## second transition state for cleavage of the Ge–Si bond in the SiGe cluster model Ge(SiH$_{3}$)$_{3}$-SiH$_{3}$ by NH$_{2}$O⁻ in water, 3 further explicit waters, etchant at 1 mol/L, direct path with no adduct; at this point: Ge-O forms and H transfer
ωB97M-V/SMD//B3LYP-D4 results
IAO atomic charge at the Ge centre: 0.31 e
IAO atomic charge on the departing Si atom: 0.02 e
Wiberg bond index of the forming Ge–O bond: 0.15

## unsupported (10$\bar{1}$0) nanosheet of 6 cation layers taken from the wurtzite polymorph of ZnO (P6_3mc), 2×1 cell, bare, doped with 1 Ca for Zn per 34 Å² cell, dopants in the outermost cation layer
r²SCAN+rVV10 results
remark: not checked against measurements; the k-mesh can miss a band edge
ionisation potential of the dopant-side surface: 3.89 eV
IP (far surface): 5.93 eV
χ (dopant-side surface): 2.75 eV
surface electron affinity on the side of the slab furthest from the dopant atoms: 4.79 eV
theoretical band-gap energy (counting any surface states): 1.14 eV

## cubic Sc2O3 [Ia-3], interstitial N
r2SCAN results
shortest N–O bond length, q = +3: 1.30 angstrom
shortest N–O bond length, q = +2: 1.36 angstrom

## pristine Mo(110) slab, band of the symmetric C-H stretch of CH2 bonded to C and three Mo (one mode per cell) at the reacting site after the step ZnEt2 → ZnEt* + Et*, 1.1 nm² cell
rev-vdW-DF2 results
remark: not checked against measurements; the product may have lower forms
surface-normal component of the infrared intensity per cell: 0.1 km/mol